DFT results

SevenNet-0 (machine-learned potential) run on K2MnFeC6N6 [Fm-3m] finished: Hill shear modulus = 8.72 GPa, modulus of elasticity (Hill average) = 25.22 GPa, stiffness matrix element C11 = 126.0 GPa, stiffness matrix element C12 = 55.26 GPa, stiffness matrix element C44 = 1.48 GPa, Poisson's ratio from the Hill-averaged bulk and shear moduli = 0.447
DFT (r2SCAN) run on Zr6CO2 [P-31m] finished: stiffness matrix element C33 = 286.1 GPa, stiffness matrix element C44 = 58.04 GPa, Poisson's ratio from the Hill-averaged bulk and shear moduli = 0.315, aggregate compressional wave velocity VP = 6.219 km/s, polycrystalline transverse sound velocity = 3.229 km/s, elastic Debye temperature θD = 424.8 K
DFT (r2SCAN) run on La2PbZrO6 [R3] finished: lowest photon energy hν with α ≥ 10 μm⁻¹ = 3.628 eV, optical reflectivity at a wavelength of 589 nm = 15.60 %, real refractive index (589 nm) = 2.305, k (589 nm) = 0.000, real refractive index (193 nm) = 2.305, k (193 nm) = 1.472
DFT (PBEsol) run on CsKTeF6 [P312], +1.2% shear strain between [0001] and [11-20] finished: computed energy band gap = 4.16 eV
BLYP run on In2VF6 [C2/m], spins alternating (010) planes (remark: doubtful: it includes the strain energy of another functional's geometry) finished: energy relative to the ferromagnetically initialized configuration = -9.11 meV per V atom
PET-OMat-S (machine-learned potential) run on ordered Hf0.5Ti2.5Sn2 [P4/m] finished: compression modulus = 103 GPa
DFT (r2SCAN) run on CaCu2As2 [P4/nmm] finished: optical reflectivity at a wavelength of 589 nm = 32.66 %, real refractive index (589 nm) = 3.088, real refractive index (193 nm) = 1.961, k (193 nm) = 1.990
PET-OMat-S (machine-learned potential) run on Ti2Ni3 [Cmcm] finished: heat of formation = -0.43 eV atom⁻¹
DFT (PBEsol) run on Sr8Ir4Fe3Co [R3m] finished: heat of formation = -0.04 eV atom⁻¹
HISS+SOC run on SbSeCl [C2] finished: computed energy band gap = 0.84 eV
DFT (PBEsol) run on BaAs [P-6m2] finished: compression modulus = 36 GPa
hybrid DFT (HSE06) run on HfTiZr2O2 [P1] (remark: doubtful: it includes the strain energy of another functional's geometry) finished: heat of formation = -1.79 eV atom⁻¹
B3PW91 run on MgCd4STe4 [I-4m2], on the lattice of MgHg4STe4 finished: computed minimum direct band gap = 2.103 eV
DFT-LDA run on Ca2RhO4 [I4/mmm] (remark: doubtful) finished: atomic volume = 11.9 Å³/atom
DFT (PBEsol) run on Ga4Al3P6As [R3m], +1% biaxial strain in the (10-10) plane, other dimensions held (remark: doubtful) finished: electron band mass = 0.37 m_0
DFT (r2SCAN) run on Cd5Zn2STe6 [Cm] finished: electron band mass = 0.10 m_0
MACE-MPA-0 (machine-learned potential) run on W3MoGe2Si6 [Pm], +3% uniaxial strain along [010], other dimensions held finished: strain energy per atom = 19.87 meV per atom, longitudinal stress in uniaxial tension (+) or compression (−) = 14.66 GPa
DFT (PBEsol) run on Ag2SnSe2Te [Cmc21] finished: atomic volume = 28.6 Å³/atom
hybrid DFT (HSE06) run on Li4Nb4SO7 [Cm] finished: computed energy band gap = 2.15 eV
hybrid DFT (HSE06) run on In2AsSb [P1] (remark: doubtful: it includes the strain energy of another functional's geometry) finished: energy relative to the ordered Pmc21 structure = 8.341 meV per atom
DFT (r2SCAN) run on C2H6N4Se2 [P21/c], +1.5% biaxial strain in the (001) plane, other dimensions held finished: electron band mass = 3.36 m_0
CAM-B3LYP run on CuNbO3 [R-3] finished: computed energy band gap = 5.19 eV [experimental value: CuNbO3 (monoclinic, C2/m): band gap 2.0 eV]
DFT (r2SCAN) run on OsReO6, 2D form, +0.8% biaxial strain in its plane (remark: doubtful) finished: work function = 6.09 eV
DFT (PBEsol) run on La2AgPb [Fm-3m] finished: computed energy band gap = 0.00 eV
DFT (r2SCAN) run on Zn2GePbP4 [I-4] finished: atomic volume = 21.8 Å³/atom
N12 run on Fe5PtZnNi3 [P4mm] finished: computed energy band gap = 0.00 eV
DFT (r2SCAN) run on Cr2InC [P63/mmc] (remark: doubtful: the run may have ended in a false, metastable or unconverged electronic or spin state) finished: electronic density of states near the Fermi level (within about 0.2 eV) = 0.353 states/eV per atom, degree of spin polarisation around EF = 15.70 %, largest atomic spin magnetic moment = 1.655 μ_B
PBEsol+D3(BJ) run on ordered BeS0.5Se0.5 [I-42d], -3% biaxial strain in the (100) plane finished: harmonic mean of the directional hole effective masses = 0.398 m_0, strain energy per atom = 14.74 meV per atom, average in-plane stress (σxx + σyy)/2 (tensile > 0) = -5.396 GPa
SG4 run on NaZn2AlSe4 [I-42m] finished: harmonic mean of the directional hole effective masses = 0.360 m_0, Hill shear modulus = 15.04 GPa, modulus of elasticity (Hill average) = 41.05 GPa, stiffness matrix element C11 = 69.79 GPa, stiffness matrix element C12 = 42.53 GPa
DFT (PBEsol) run on Cs2TlCl5 [I4mm], +1.5% uniaxial strain along [110], other dimensions held finished: computed minimum direct band gap = 2.390 eV
DFT (PBEsol) run on Nb15Mo [Cmmm] finished: computed energy band gap = 0.00 eV
hybrid DFT (HSE06) run on Pd5Bi [Cmme], +0.75% uniaxial strain along [100] finished: electronic density of states near the Fermi level (within about 0.4 eV) = 0.406 states/eV per atom, strain energy per atom = 0.285 meV per atom, longitudinal stress in uniaxial tension (+) or compression (−) = 0.761 GPa